Calculations on the reaction RhF6(g) + (CH3)3CNH2(g) → Rh(s) + CH3CCH(g) + HCN(g) + 6 HF(g) with RPBE//rev-vdW-DF2 (remark: this method missed its lab check, putting depositions too far uphill) yield a reaction energy (electronic) of -2.51 eV, a Gibbs free energy of reaction at 200 °C and 1 bar partial pressure of each gas of -7.20 eV, a Gibbs free energy of reaction at 300 °C and 1 bar partial pressure of each gas of -8.09 eV and a Gibbs free energy of reaction at 400 °C and 1 bar partial pressure of each gas of -8.98 eV.
Calculations on the reaction MoO2Cl2(g) + 4 BH3(g) → Mo(s) + 2 BH2Cl(g) + 2 BH2OH(g) + H2(g) with r2SCAN+rVV10//rev-vdW-DF2 (remark: this method missed its lab check, putting depositions too far uphill) yield a reaction energy (electronic) of -4.39 eV, a Gibbs free energy of reaction at 200 °C and 1 bar partial pressure of each gas of -4.14 eV, a Gibbs free energy of reaction at 300 °C and 1 bar partial pressure of each gas of -4.13 eV and a Gibbs free energy of reaction at 400 °C and 1 bar partial pressure of each gas of -4.12 eV.
Calculations on the reaction Ru(dmbd)(CO)3(g) + 17 O3(g) → Ru(s) + 6 CO2(g) + 3 CO(g) + 17 O2(g) + 5 H2O(g) (dmbd: 2,3-dimethylbutadiene) with rev-vdW-DF2 (remark: this method missed its lab check, putting depositions too far uphill) yield a reaction energy (electronic) of -54.59 eV, a Gibbs free energy of reaction at 200 °C and 1 bar partial pressure of each gas of -63.42 eV, a Gibbs free energy of reaction at 300 °C and 1 bar partial pressure of each gas of -65.28 eV and a Gibbs free energy of reaction at 400 °C and 1 bar partial pressure of each gas of -67.10 eV.
Calculations on the gas-to-solid reaction forming one TaSi₂(s) from TaI₅(g) and 13/2 SiH₃Cl(g), with 5/4 SiI₄(g), 13/4 SiH₂Cl₂(g) and 13/2 H₂(g) as by-products with rev-vdW-DF2 (remark: this method missed its lab check, putting depositions too far uphill) yield a reaction energy (electronic) of -2.01 eV, a Gibbs free energy of reaction at 200 °C and 1 bar partial pressure of each gas of -3.72 eV, a Gibbs free energy of reaction at 300 °C and 1 bar partial pressure of each gas of -4.04 eV and a Gibbs free energy of reaction at 400 °C and 1 bar partial pressure of each gas of -4.36 eV.
Calculations on the reaction Ir(cod)Cp(g) + 1/4 CH3OH(g) → Ir(s) + cod(g) + CpH(g) + 1/4 CO(g) (cod: 1,5-cyclooctadiene) with rev-vdW-DF2 (remark: this method missed its lab check, putting depositions too far uphill) yield a reaction energy (electronic) of 0.25 eV, a Gibbs free energy of reaction at 200 °C and 1 bar partial pressure of each gas of -0.74 eV, a Gibbs free energy of reaction at 300 °C and 1 bar partial pressure of each gas of -0.93 eV and a Gibbs free energy of reaction at 400 °C and 1 bar partial pressure of each gas of -1.12 eV.
With r2SCAN+rVV10//rev-vdW-DF2, we obtain for the reaction Co(acac)2(g) + 2 SiH2I2(g) → CoSi2(s) + 3 C2H2(g) + 4 CO(g) + 6 H2(g) + 2 I2(g) (acac: acetylacetonate) (remark: this method missed its lab check, putting depositions too far uphill) a reaction energy (electronic) of 16.01 eV, a Gibbs free energy of reaction at 200 °C and 1 bar partial pressure of each gas of 6.59 eV, a Gibbs free energy of reaction at 300 °C and 1 bar partial pressure of each gas of 4.93 eV and a Gibbs free energy of reaction at 400 °C and 1 bar partial pressure of each gas of 3.27 eV.
Calculations on the reaction Co(CO)3(NO)(g) → Co(s) + CO2(g) + 2 CO(g) + 1/2 N2(g) with optB88-vdW//rev-vdW-DF2 (remark: this method missed its lab check, putting depositions too far uphill) yield a reaction energy (electronic) of -0.33 eV, a Gibbs free energy of reaction at 200 °C and 1 bar partial pressure of each gas of -1.98 eV, a Gibbs free energy of reaction at 300 °C and 1 bar partial pressure of each gas of -2.30 eV and a Gibbs free energy of reaction at 400 °C and 1 bar partial pressure of each gas of -2.61 eV.
With r2SCAN+rVV10//rev-vdW-DF2, we obtain for the reaction NbH3Cp2(g) + 2 SiH4(g) → NbSi2(s) + 5 C2H2(g) + 11/2 H2(g) (remark: this method missed its lab check, putting depositions too far uphill) a reaction energy (electronic) of 10.47 eV, a Gibbs free energy of reaction at 200 °C and 1 bar partial pressure of each gas of 4.71 eV, a Gibbs free energy of reaction at 300 °C and 1 bar partial pressure of each gas of 3.64 eV and a Gibbs free energy of reaction at 400 °C and 1 bar partial pressure of each gas of 2.55 eV.